DFT results

## CoIrMnPb [No. 216]
PET-OMat-S (machine-learned potential) results
remark: without LO-TO splitting
highest zone-center phonon: 186 cm⁻¹

## NO2SrTa [No. 99]
DFT-PBEsol results
remark: without LO-TO splitting
highest zone-center phonon: 709 cm⁻¹